La3PdSn3Ge2 (P-62m)
functional: DFT (r2SCAN)
average QTAIM atomic volume of La: 23.7 Å^3
average QTAIM atomic volume of Pd: 21.4 Å^3
average QTAIM atomic volume of Sn: 27.3 Å^3
average QTAIM atomic volume of Ge: 27.9 Å^3

In₆IrMg₂Sc₂ (No. 123)
functional: DFT (r2SCAN)
average QTAIM atomic volume of Sc: 13.5 Å^3
average QTAIM atomic volume of Mg: 7.7 Å^3
average QTAIM atomic volume of Ir: 24.2 Å^3
average QTAIM atomic volume of In: 28.7 Å^3